Calculations on BaSrZn2Sn2 in P-3m1 with DFT (PBEsol) yield a bulk modulus B_0 of 41 GPa.
Calculations on a neutral Hg vacancy (site 3 of 3) in Cd4Hg3Te7 in P1 (28-atom cell) with vdW-DF2 yield a computed occupied-unoccupied gap of 0.000 eV.
Calculations on SrAgAuSnS4 in C2 with DFT (PBEsol) (remark: doubtful: the gap is so narrow that the bands may be inverted) yield a harmonic average of the effective mass of holes over crystal directions of 0.373 mₑ.
Calculations on Ca3Y3As2PS3 in Cm with PET-MAD-S 1.6 (machine-learned potential) yield an arithmetic mean of the Voigt and Reuss shear moduli of 42.96 GPa, a Young's modulus E in the Hill approximation of 104.5 GPa, a frequency of the highest optical mode at Γ in the computed cell of 270.0 cm⁻¹, a mixing enthalpy with respect to R3m CaYAsS and R3m CaYPS of 0.070 meV per atom, a Poisson's ratio (Voigt–Reuss–Hill average) of 0.216 and an isotropic aggregate V_P of 5.581 km/s.